DFT results

At the r²SCAN level, the 12 In atoms in amorphous InZnO_x (In/Zn = 1/5) (quenched, defect-free, sample ID 4) (remark: not checked against measurements; a learned potential made the glass) shows an rms deviation of per-atom initial-state In 1s shifts from their mean of 0.16 eV, an initial-state min(EB) − ⟨EB⟩ for In 1s of -0.28 eV and a most positive initial-state In 1s chemical shift from the average binding energy of these indium atoms of 0.30 eV. At the r²SCAN level, the 24 In atoms in amorphous InZnO_x (In/Zn = 1/2) (quenched, defect-free, sample ID 5) (remark: not checked against measurements; a learned potential made the glass) shows an rms deviation of per-atom initial-state In 1s shifts from their mean of 0.32 eV, an initial-state min(EB) − ⟨EB⟩ for In 1s of -0.69 eV and a most positive initial-state In 1s chemical shift from the average binding energy of these indium atoms of 0.79 eV.